* CoNiAgSb4 (space group C2/m), +0.5% biaxial strain in the (010) plane: PBEsol density of states within about 0.4 eV of the Fermi level 0.540 states/eV per atom, energy relative to the unstrained cell 0.316 meV/atom, mean in-plane stress, positive in tension 0.483 GPa
* Nb3MoAl4 (space group Amm2): HSE06 density of states within about 0.4 eV of the Fermi level 0.540 states/eV per atom
* Y2Mo2O7 pyrochlore: PBEsol density of states within about 0.4 eV of the Fermi level 0.309 states/eV per atom, spin polarisation near the Fermi level 80.41 %, largest spin moment on one atom 1.685 μB
* MnPd4 (space group P-1), +0.5% uniaxial strain along [010]: PBEsol density of states within about 0.4 eV of the Fermi level 1.088 states/eV per atom, largest spin moment on one atom 3.813 μB, energy relative to the unstrained cell 0.195 meV/atom, uniaxial stress, positive in tension 0.878 GPa
* monoclinic Ti5Cr3C2N2 (space group C2), on the lattice of Ti5Mo3C2N2: N12 density of states within about 0.4 eV of the Fermi level 0.863 states/eV per atom, spin polarisation near the Fermi level 8.66 %, largest spin moment on one atom 1.359 μB
* tetragonal Nb2CoIrNi8 (space group P-4m2), +1.6% uniaxial strain along [100], other dimensions held: r2SCAN density of states within about 0.4 eV of the Fermi level 0.758 states/eV per atom, spin polarisation near the Fermi level -23.75 %, largest spin moment on one atom 1.845 μB
* TaSn3S8 (space group P-3m1), -1.5% biaxial strain in the (0001) plane: rev-vdW-DF2 density of states within about 0.4 eV of the Fermi level 0.181 states/eV per atom, energy relative to the unstrained cell 5.168 meV/atom, mean in-plane stress, positive in tension -2.514 GPa
* tetragonal Hf9Ni11 (space group I4/m), at 2 GPa: r2SCAN density of states within about 0.4 eV of the Fermi level 0.606 states/eV per atom
* tetragonal Cr2FePt9 (space group P4/mmm): HSE06 density of states within about 0.4 eV of the Fermi level 0.461 states/eV per atom, spin polarisation near the Fermi level 13.91 %, largest spin moment on one atom 3.820 μB
* HfZr2MoN4 (space group C2): HSE06 density of states within about 0.4 eV of the Fermi level 0.239 states/eV per atom
* tetragonal Rh2ZnAuBi8 (space group I4/mmm): OFR2 density of states within about 0.4 eV of the Fermi level 0.346 states/eV per atom
* V7Pd9 (space group I4/mmm), on the lattice of Mn7Pd9: PBEsol density of states within about 0.4 eV of the Fermi level 1.177 states/eV per atom
* monoclinic Fe13Co2 (space group C2/m): PBEsol density of states within about 0.4 eV of the Fermi level 0.850 states/eV per atom, spin polarisation near the Fermi level 22.67 %, largest spin moment on one atom 2.500 μB
* triclinic Ti4S6TeSe (space group P1), on the lattice of Mo4S6TeSe: TM density of states within about 0.4 eV of the Fermi level 0.508 states/eV per atom
* hexagonal Sb3Te4 (space group P63/m), on the lattice of Sb3Se4: r2SCAN+SOC density of states within about 0.4 eV of the Fermi level 0.446 states/eV per atom
* Mo3VS8 (space group P-6m2), at 3 GPa: rev-vdW-DF2+SOC density of states within about 0.4 eV of the Fermi level 0.195 states/eV per atom, largest spin moment on one atom 0.471 μB, largest orbital moment on one atom, in size 0.000 μB
* monoclinic Nb4Rh4As3P (space group Pm): WC density of states within about 0.4 eV of the Fermi level 0.646 states/eV per atom
* MnCu2Zn (space group P4/mmm), -1.5% biaxial strain in the (001) plane, other dimensions held: HSE06 density of states within about 0.4 eV of the Fermi level 0.276 states/eV per atom, largest spin moment on one atom 4.116 μB
* hexagonal Mg2NCl (space group P-6m2): r2SCAN density of states within about 0.4 eV of the Fermi level 0.711 states/eV per atom
* hexagonal W3InO9 (space group P6mm): MVS density of states within about 0.4 eV of the Fermi level 0.147 states/eV per atom
* orthorhombic ZrCoSi (space group Pnma), +1.5% biaxial strain in the (100) plane: HISS density of states within about 0.4 eV of the Fermi level 0.432 states/eV per atom, energy relative to the unstrained cell 7.871 meV/atom, mean in-plane stress, positive in tension 5.671 GPa
* tetragonal PuGe3 (space group P4/mmm): HSE06 density of states within about 0.4 eV of the Fermi level 0.395 states/eV per atom, largest spin moment on one atom 4.660 μB
* rhombohedral Si7C5Ge2 (space group R3m), at 1 GPa: r2SCAN+rVV10 density of states within about 0.4 eV of the Fermi level 0.164 states/eV per atom
* orthorhombic CrTe5 (space group Cmcm): rVV10 density of states within about 0.4 eV of the Fermi level 0.501 states/eV per atom, spin polarisation near the Fermi level 51.89 %, largest spin moment on one atom 2.402 μB